When PtNiGeSi (Pmn21) is calculated with WC (remark: doubtful: it includes the strain energy of another functional's geometry), the ΔEf is -0.5 eV/atom. We ran PET-OMAD-S (machine-learned potential) on Tl2Ga2SeTe3 (Cmmm) and found that its ΔEf is -0.4 eV/atom. We ran r2SCAN on Li2TaNbO6 (C2) and found that its ΔEf is -2.9 eV/atom. When Ruddlesden-Popper Sr2ZrO4 (I4/mmm) is calculated with r2SCAN (remark: doubtful: it includes the strain energy of another functional's geometry), the ΔEf is -3.4 eV/atom. We ran PBE on Hg2AsBr (P3m1) and found that its ΔEf is -0.1 eV/atom. We ran LDA on Al2Se2Te (R3m) and found that its ΔEf is -0.7 eV/atom. In experiments on SiC (cubic, beta, F-43m), the formation enthalpy is -65.3 kJ/mol (298.15 K). We ran r2SCAN on rocksalt SiC (remark: doubtful) and found that its ΔEf is 0.5 eV/atom. We ran r2SCAN+rVV10 on RuCoNiSi6 (P3m1) and found that its ΔEf is -0.4 eV/atom. We ran rev-vdW-DF2 on B4N3P (P-6m2) and found that its ΔEf is -0.3 eV/atom. When Zr2RhAuSn2 (R3m) is calculated with MACE-MPA-0 (machine-learned potential), the ΔEf is -0.7 eV/atom. We ran LDA on MgCdHgSe3 (P3m1) and found that its ΔEf is -0.7 eV/atom. We ran r2SCAN on Si2GeO6 (C2) and found that its ΔEf is -2.6 eV/atom. When ScCdInO4 (R3m) is calculated with SevenNet-0 (machine-learned potential), the ΔEf is -2.1 eV/atom. When InGaNSb (R3m) is calculated with PBEsol, the ΔEf is 0.1 eV/atom. When Ge2BiSbTe5 (P1) (P1 order with 56% unlike pairs) is calculated with PBE (remark: doubtful: it includes the strain energy of another functional's geometry), the ΔEf is -0.1 eV/atom. When Ag3Cu3Sn2 (Pm) is calculated with RPBE, the ΔEf is 0.1 eV/atom.